Computed values

According to r2SCAN+rVV10, RhCoSe₃ (space group R3̄, rhombohedral) has a mass per unit volume of 7.54 g/cm³, an E_hull (compound itself excluded from the hull) of 36 meV/atom and an atomization energy per atom of 4.19 eV atom⁻¹. According to r2SCAN, Mg2HfB6 (space group P6/mmm) has a mass per unit volume of 5.55 g/cm³, an E_hull (compound itself excluded from the hull) of 10 meV/atom, an atomization energy per atom of 5.69 eV atom⁻¹ and a density of states at the Fermi level of 0.15 per eV per atom. At the r2SCAN level, OsRuLaB₂ (space group F222, orthorhombic) shows a mass per unit volume of 9.83 g/cm³, an E_hull (compound itself excluded from the hull) of -5 meV/atom, an atomization energy per atom of 6.71 eV atom⁻¹ and a density of states at the Fermi level of 0.33 per eV per atom. At the r2SCAN+rVV10 level, NaCuIn2Te4 (space group I-42m) shows a mass per unit volume of 5.16 g/cm³, an E_hull (compound itself excluded from the hull) of 53 meV/atom and an atomization energy per atom of 3.05 eV atom⁻¹. At the r2SCAN level, Ta₃ScO₆ (space group P6₃/mcm, hexagonal) shows a mass per unit volume of 9.62 g/cm³ and an atomization energy per atom of 7.42 eV atom⁻¹. At the r2SCAN level, BaPbHf₂B₄O₁₂ (space group R32, rhombohedral) shows a mass per unit volume of 6.13 g/cm³, an E_hull (compound itself excluded from the hull) of 3 meV/atom and an atomization energy per atom of 6.79 eV atom⁻¹. In experiments on CoGe (Ni3Sn4 type, C2/m), the density is 8.24 g/cm³ (pycnometric). At the r2SCAN level, CoGe (cobalt monogermanide) (space group P6₃/mcm, hexagonal) shows a mass per unit volume of 8.10 g/cm³, an atomization energy per atom of 4.37 eV atom⁻¹ and a density of states at the Fermi level of 0.342 per eV per atom. According to r2SCAN+rVV10, Hf₂OS₃ (space group P2₁/m, monoclinic) has a mass per unit volume of 6.51 g/cm³, an E_hull (compound itself excluded from the hull) of 58 meV/atom and an atomization energy per atom of 6.51 eV atom⁻¹. At the r2SCAN level, Li3Bi3Te2O12 (space group Ia-3d) shows a mass per unit volume of 7.31 g/cm³, an E_hull (compound itself excluded from the hull) of -17 meV/atom and an atomization energy per atom of 4.04 eV atom⁻¹. According to r2SCAN+rVV10, Rb₄Ge₂Sb₂OS₇I₂ (space group P1, triclinic) has a mass per unit volume of 3.71 g/cm³, an E_hull (compound itself excluded from the hull) of 46 meV/atom and an atomization energy per atom of 3.47 eV atom⁻¹. At the r2SCAN+rVV10 level, P₂S₃ (diphosphorus trisulfide) (space group P2₁, monoclinic) shows a mass per unit volume of 2.22 g/cm³, an E_hull (compound itself excluded from the hull) of 37 meV/atom and an atomization energy per atom of 3.44 eV atom⁻¹. Measurements on Sm2Te3 (Pnma) find a density of 7.31 g/cm³ (orthorhombic). According to HSE06+D3, Sm₂Te₃ (samarium sesquitelluride) (space group Pnma, orthorhombic) has a mass per unit volume of 7.63 g/cm³ and an E_hull (compound itself excluded from the hull) of -97 meV/atom.